formula; symmetry; system; functional; remark; result
clean AlN(101̄0); -; "F atom (in C4F3; bonded to C; F-C 1.34 Å; one of 2 alike) of reacted hexafluorobutadiene (split into 3 × F (on Al) and C4F3 (on Al and N)), surface concentration Γ = 1.08 nm⁻²"; PBEsol ΔSCF on r2SCAN+rVV10 geometries; "not checked against measurements; other products may be lower"; core-level F 1s binding-energy shift (relative to F bonded to C in gaseous C4F6, a weighted mean over 6 such atoms) -3.09 eV
amorphous SiO₂ (OSiMe3: 2.1 nm⁻², OH: 2.1 nm⁻²); -; "F atom (bonded to Hf; one of 4 alike) of intact adsorbed HfF4, surface concentration Γ = 0.69 nm⁻²"; r2SCAN ΔSCF on r2SCAN+rVV10 geometries; "not checked against measurements; one small patch, and a learned potential made the glass; the surface is metastable, as it has a lower form"; "core-level F 1s binding-energy shift (relative to F bonded to Hf in gaseous HfF4) -3.01 eV; initial-state part of the F 1s shift (relative to F bonded to Hf in gaseous HfF4) -1.87 eV; final-state (screening) part of the F 1s shift (relative to F bonded to Hf in gaseous HfF4) -1.14 eV"
bare hexagonal La2O3(0001); -; "F atom (bonded to Mo, and to 2 La of the surface; one of 2 alike) of intact adsorbed MoF6, coverage 0.83 per nm²"; HSE06 ΔSCF on r2SCAN+rVV10 geometries; "not checked against measurements; partly dissociated, with a bond stretched by over 18%; at best metastable, as a reacted form is lower; a bond of the surface opens; a little less sure, as it converged slowly"; core-level F 1s binding-energy shift (relative to F bonded to Mo in gaseous MoF6) -4.10 eV
clean (100) surface of copper; -; "F atom (bonded to 2 Cu of the surface; F-surface Cu 2.01 Å) of reacted SF6 (split into F3S (with no bond to the surface) and 3 × F (on Cu)), surface concentration Γ = 0.99 nm⁻²"; RPBE ΔSCF on r2SCAN+rVV10 geometries; "not checked against measurements; other products may be lower"; core-level F 1s binding-energy shift (relative to F bonded to S in gaseous SF6, after adding the adsorbate-free surface's work function) -7.20 eV
hydroxylated monoclinic ZrO2(-111), with 4.5 bridging OH per nm²; -; "F atom (bonded to C; one of 2 alike) of intact adsorbed CHF3, coverage 0.75 per nm²"; r2SCAN ΔSCF on r2SCAN+rVV10 geometries; not checked against measurements; "core-level F 1s binding-energy shift (relative to F bonded to C in gaseous CHF3) -0.87 eV; initial-state part of the F 1s shift (relative to F bonded to C in gaseous CHF3) 0.29 eV; final-state (screening) part of the F 1s shift (relative to F bonded to C in gaseous CHF3) -1.16 eV"
monoclinic HfO₂; P2₁/c, no. 14; F–Sc complex (FO–ScHf), charge 0, on the O site with 3 Hf at 2.04 to 2.14 Å, atom: F with 2 Hf at 2.13 to 2.25 Å, 1 Sc at 2.19 Å and 4 O at 2.52 to 2.76 Å, part of the defect; PBEsol ΔSCF on r2SCAN geometries; such values missed their lab check, which had only other elements; core-level F 1s binding-energy shift (relative to F on O's site at charge +1) -0.51 eV
bare β-Si3N4(10-10); -; "F atom (in F4W; bonded to W; one of 4 alike) of reacted WF6 (split into F4W (on N) and 2 × F (on Si)), coverage 0.76 per nm²"; HSE06 ΔSCF on r2SCAN+rVV10 geometries; "not checked against measurements; other products may be lower; less sure, as electrons probably drifted into a level that the hole pulls down"; core-level F 1s binding-energy shift (relative to F bonded to W in gaseous WF6) -2.69 eV
cubic Y₂O₃; -; Al–F complex (AlY–FO), charge -1, on the Y site with 6 O at 2.25 to 2.33 Å, atom: F with 3 Y at 2.26 to 2.38 Å and 2 O at 2.82 to 2.83 Å, part of the defect; HSE06 ΔSCF on r2SCAN geometries; such values missed their lab check, which had only other elements; core-level F 1s binding-energy shift (relative to F on O's site at charge +1) -1.18 eV
wurtzite BeO; -; F–Li complex (FO–LiBe), charge 0, atom: F with 3 Be at 1.74 to 1.78 Å and 1 Li at 1.85 Å, part of the defect; r2SCAN ΔSCF; such values missed their lab check, which had only other elements; "core-level F 1s binding-energy shift (relative to F on O's site at charge +1) -0.60 eV; initial-state part of the F 1s shift (relative to F on O's site at charge +1) -0.83 eV; final-state (screening) part of the F 1s shift (relative to F on O's site at charge +1) 0.23 eV"
GaN; -; F–In complex (FN–InGa), charge 0, atom: F with 3 Ga at 1.93 to 2.27 Å and 1 N at 2.50 Å, part of the defect; HSE06 ΔSCF on r2SCAN geometries; such values missed their lab check, which had only other elements; core-level F 1s binding-energy shift (relative to F on N's site at charge +2) -2.04 eV
MgO; Fm-3m; F on O's site next to Ga on Mg's site, charge 0, atom: F with 5 Mg at 1.86 to 2.22 Å, part of the defect; PBEsol ΔSCF on r2SCAN geometries; such values missed their lab check, which had only other elements; core-level F 1s binding-energy shift (relative to F on O's site at charge +1) -1.63 eV
wurtzite ZnO(101̄0) fluorinated to 11.9 F/nm²; -; "F atom (in F5Mo; bonded to Mo; one of 3 alike) of reacted MoF6 (split into F5MoO (with O from the slab, on Zn) and F (on Zn)), surface concentration Γ = 0.75 nm⁻²"; PBEsol ΔSCF on r2SCAN+rVV10 geometries; "not checked against measurements; the surface is metastable, as it has a lower form; other products may be lower; less sure, as electrons probably drifted into a level that the hole pulls down"; core-level F 1s binding-energy shift (relative to F bonded to Mo in gaseous MoF6) -1.30 eV
clean NiAl(110); -; F atom (bonded to 2 Al of the surface) of reacted ClF3 (split into Cl (on Al and Ni) and 3 × F (on Al)), surface concentration Γ = 1.08 nm⁻²; PBEsol ΔSCF on r2SCAN+rVV10 geometries; "not checked against measurements; other products may be lower"; core-level F 1s binding-energy shift (relative to F bonded to Cl in gaseous ClF3, a mean over 3 such atoms, after adding the adsorbate-free surface's work function) -3.02 eV
gaseous phosphorus trifluoride (PF3); -; "F atom (bonded to P; one of 3 alike), isolated molecule"; all-electron r2SCAN ΔSCF on r2SCAN+rVV10 geometries; -; core-level F 1s binding-energy shift (relative to F bonded to H in gaseous HF) -0.23 eV
HfSiO4; I41/amd; F on O's site next to N on O's site, charge 0, atom: F with 1 Si at 1.72 Å and 2 Hf at 2.20 to 2.60 Å, part of the defect; r2SCAN ΔSCF; such values missed their lab check, which had only other elements; "core-level F 1s binding-energy shift (relative to F on O's site at charge +1) -0.94 eV; initial-state part of the F 1s shift (relative to F on O's site at charge +1) -0.82 eV; final-state (screening) part of the F 1s shift (relative to F on O's site at charge +1) -0.12 eV"
bare C54-TiSi2(001); -; F atom (bonded to Ti of the surface) of reacted CF2 (split into CF (on Si and Ti) and F (on Ti)), coverage 0.64 per nm²; PBEsol ΔSCF on r2SCAN+rVV10 geometries; "not checked against measurements; the thin slab distorts; the surface is metastable, as it has a lower form; other products may be lower"; core-level F 1s binding-energy shift (relative to F bonded to C in gaseous CF2, after adding the adsorbate-free surface's work function) -7.85 eV
cubic In₂O₃; -; Hf–F complex (Hf_In–Fᵢ), charge 0, on the In site with 6 O at 2.13 to 2.23 Å, atom: F with 1 Hf at 2.10 Å, 2 In at 2.21 to 2.27 Å and 6 O at 2.35 to 2.69 Å, part of the defect; r2SCAN ΔSCF; such values missed their lab check, which had only other elements; "core-level F 1s binding-energy shift (relative to F on O's site at charge +1) -1.20 eV; initial-state part of the F 1s shift (relative to F on O's site at charge +1) -1.44 eV; final-state (screening) part of the F 1s shift (relative to F on O's site at charge +1) 0.24 eV"
(111) face of TiN with NH filling all positions of the missing next nitrogen layer; -; "F atom (bonded to Ti of the surface; one of 2 alike) of reacted ClF3 (split into ClF2 (on Ti) and F (on Ti)), surface concentration Γ = 1.08 nm⁻²"; r2SCAN ΔSCF on r2SCAN+rVV10 geometries; "not checked against measurements; an idealized termination; other products may be lower"; "core-level F 1s binding-energy shift (relative to F bonded to Cl in gaseous ClF3, a mean over 3 such atoms, after adding the adsorbate-free surface's work function) -6.55 eV; initial-state part of the F 1s shift (relative to F bonded to Cl in gaseous ClF3, a mean over 3 such atoms, after adding the adsorbate-free surface's work function) -4.42 eV; final-state (screening) part of the F 1s shift (relative to F bonded to Cl in gaseous ClF3, a mean over 3 such atoms, after adding the adsorbate-free surface's work function) -2.13 eV"
clean (111) surface of rhodium; -; F atom (bonded to 2 Rh of the surface) of reacted ClF3 (split into Cl (on Rh) and 3 × F (on Rh)), surface concentration Γ = 1.01 nm⁻²; PBEsol ΔSCF on r2SCAN+rVV10 geometries; "not checked against measurements; other products may be lower"; core-level F 1s binding-energy shift (relative to F bonded to Cl in gaseous ClF3, a mean over 3 such atoms, after adding the adsorbate-free surface's work function) -5.27 eV
Si(110):H with a single H on every topmost Si atom; -; "F atom (in C5H3F6O2; bonded to C; one of 6 alike) of reacted hexafluoroacetylacetone (enol) (turned into C5H3F6O2 (with H from the slab, on Si)), surface concentration Γ = 0.80 nm⁻²"; PBEsol ΔSCF on r2SCAN+rVV10 geometries; "not checked against measurements; other products may be lower"; core-level F 1s binding-energy shift (relative to F bonded to C in gaseous Hhfac, a mean over 6 such atoms) -1.49 eV
α-Al₂O₃; -; F–Zn complex (FO–ZnAl), charge -2, atom: F with 3 Al at 1.77 to 2.29 Å, 3 O at 2.16 to 2.29 Å and 1 Zn at 2.17 Å, part of the defect; HSE06 ΔSCF on r2SCAN geometries; such values missed their lab check, which had only other elements; core-level F 1s binding-energy shift (relative to F on O's site at charge +1) -4.53 eV
4H-SiC; -; As–F complex (As_Si–Fᵢ), 4H polytype, charge 0, on the Si site with 4 C at 1.88 to 1.89 Å, atom: F with 3 Si at 1.87 to 1.90 Å and 6 C at 2.26 to 2.31 Å, part of the defect; HSE06 ΔSCF on r2SCAN geometries; such values missed their lab check, which had only other elements; core-level F 1s binding-energy shift (relative to F on C's site at charge +1) -2.41 eV
clean (111) surface of iridium; -; "F atom (bonded to S; F-S 1.57 Å; one of 2 alike) of intact adsorbed SF4, surface concentration Γ = 0.98 nm⁻²"; r2SCAN ΔSCF on r2SCAN+rVV10 geometries; "not checked against measurements; at best metastable, as a reacted form is lower"; "core-level F 1s binding-energy shift (relative to F bonded to S in gaseous SF4, F-S 1.56 Å, after adding the adsorbate-free surface's work function) -3.10 eV; initial-state part of the F 1s shift (relative to F bonded to S in gaseous SF4, F-S 1.56 Å, after adding the adsorbate-free surface's work function) 0.04 eV; final-state (screening) part of the F 1s shift (relative to F bonded to S in gaseous SF4, F-S 1.56 Å, after adding the adsorbate-free surface's work function) -3.14 eV"
bare β-Ga₂O₃ (010) surface; -; "F atom (bonded to C; F-C 1.33 Å; one of 3 alike) of intact adsorbed hexafluoroacetylacetone (enol), surface concentration Γ = 0.73 nm⁻²"; PBEsol ΔSCF on r2SCAN+rVV10 geometries; "not checked against measurements; the surface is metastable, as it has a lower form; at best metastable, as a reacted form is lower; a bond of the surface opens"; core-level F 1s binding-energy shift (relative to F bonded to C in gaseous Hhfac, F-C 1.35 Å) -0.65 eV
Mo(110), with half a layer of O in threefold hollows (2×1); -; F atom (bonded to 2 Mo of the surface) of reacted ClF3 (split into Cl (on Mo) and 3 × F (on Mo)), coverage 0.89 per nm²; RPBE ΔSCF on r2SCAN+rVV10 geometries; "not checked against measurements; other products may be lower"; core-level F 1s binding-energy shift (relative to F bonded to Cl in gaseous ClF3, a mean over 3 such atoms, after adding the adsorbate-free surface's work function) -3.99 eV
(100)-oriented Si₀.₅Ge₀.₅ in the 2×1 dimer reconstruction with one chemisorbed Cl at every dimer atom; -; F atom (bonded to Si of the surface) of reacted XeF2 (split into Xe (with no bond to the surface), F (on Ge and Si) and F (on Si)), surface concentration Γ = 0.82 nm⁻²; HSE06 ΔSCF on r2SCAN+rVV10 geometries; "not checked against measurements; one random arrangement of the alloy; other products may be lower"; core-level F 1s binding-energy shift (relative to F bonded to Xe in gaseous XeF2) -0.56 eV
alpha-quartz GeO₂; P3₁21, no. 152; F–Y complex (FO–YGe), charge 0, atom: F with 1 Ge at 1.82 Å and 1 Y at 2.21 Å, part of the defect; r2SCAN ΔSCF; such values missed their lab check, which had only other elements; "core-level F 1s binding-energy shift (relative to F on O's site at charge +1) -1.31 eV; initial-state part of the F 1s shift (relative to F on O's site at charge +1) -1.59 eV; final-state (screening) part of the F 1s shift (relative to F on O's site at charge +1) 0.28 eV"
HfZrO₄; Pc, no. 7; F–Y complex (FO–YHf), polar orthorhombic phase, Hf and Zr in alternate (001) planes, charge -2, on the O site with 2 Zr at 2.04 to 2.16 Å and 1 Hf at 2.13 Å, atom: F with 2 Zr at 2.18 to 2.19 Å, 1 Y at 2.35 Å and 4 O at 2.51 to 2.66 Å, part of the defect; PBEsol ΔSCF on r2SCAN geometries; such values missed their lab check, which had only other elements; core-level F 1s binding-energy shift (relative to F on O's site at charge +1) -0.63 eV
O(2×2)/Ru(0001) surface with hcp-site O at 1/4 ML coverage; -; "F atom (bonded to C; one of 3 alike) of intact adsorbed CF3, surface concentration Γ = 0.99 nm⁻²"; r2SCAN ΔSCF on r2SCAN+rVV10 geometries; not checked against measurements; "core-level F 1s binding-energy shift (relative to F bonded to H in gaseous HF, after adding the adsorbate-free surface's work function) -3.55 eV; initial-state part of the F 1s shift (relative to F bonded to H in gaseous HF, after adding the adsorbate-free surface's work function) 0.66 eV; final-state (screening) part of the F 1s shift (relative to F bonded to H in gaseous HF, after adding the adsorbate-free surface's work function) -4.21 eV"
bare GaAs(110); -; "F atom (in F5W; bonded to W; F-W 1.87 Å) of the adsorbed product of the step WF6 → WF5* + F*, coverage 0.74 per nm²"; r2SCAN ΔSCF on r2SCAN+rVV10 geometries; "not checked against measurements; the product may have lower forms; less sure, as electrons probably drifted into a level that the hole pulls down"; "core-level F 1s binding-energy shift (relative to F bonded to W in gaseous WF6) -3.97 eV; final-state (screening) part of the F 1s shift (relative to F bonded to W in gaseous WF6) -2.74 eV"